formula, case, method, remark, result
amorphous SiO2 with 4.1 OH groups/nm², "N atom (in a molecule with no bond to the surface; bonded to 2 C and Si; accepting an H bond from O) of intact adsorbed SiH2(NEt2)2, θ = 0.69 nm⁻²", r2SCAN ΔSCF on r2SCAN+rVV10 geometries, "not checked against measurements; one small patch, and a learned potential made the glass; the surface is metastable, as it has a lower form", core-level N 1s binding-energy shift (relative to N bonded to 2 C and Si in gaseous SiH2(NEt2)2) 0.34 eV; initial-state part of the N 1s shift (relative to N bonded to 2 C and Si in gaseous SiH2(NEt2)2) 1.10 eV; final-state (screening) part of the N 1s shift (relative to N bonded to 2 C and Si in gaseous SiH2(NEt2)2) -0.76 eV
β-Si3N4(0001) with 6.0 NH2 and 6.0 NH per nm², "N atom (in C4H11NSi; bonded to 2 C and Si) of the adsorbed product of the step N-SiH2(NEt2)* + H → N-SiH2(NEtCHMe)* + H2 (earlier: SiH2(NEt2)2 binds at N-H and loses NEt2 as HNEt2), coverage 0.67 per nm²", PBEsol ΔSCF on r2SCAN+rVV10 geometries, not checked against measurements; the product may have lower forms, core-level N 1s binding-energy shift (relative to N bonded to 2 C and Si in gaseous SiH2(NEt2)2) -0.60 eV